Computed values

We ran HSE06-D3(BJ)//r2SCAN+rVV10 with a ωB97M-V cluster correction on the etch step (*O)SiF3 + F(g) → *O• + SiF4(g) (F• breaking the last Si-O back bond, from the Si side; once the site has reacted with 2 HF) on α-cristobalite SiO2(101) slab with a surface concentration of 4.9 F atoms per nm² (1.63 nm² supercell) (remark: r2SCAN+rVV10 missed its lab check on barriers; a barrierless path may exist; semilocal DFT tends to lower or remove radicals' barriers) and found that its Ea from the adsorbed state is 0.47 eV, its transition-state energy relative to the separated reactants is 0.41 eV, its activation energy of the reverse reaction, measured from the adsorbed products is 1.30 eV and its maximum energy climb along the path through desorption, from any state to a later one is 0.47 eV.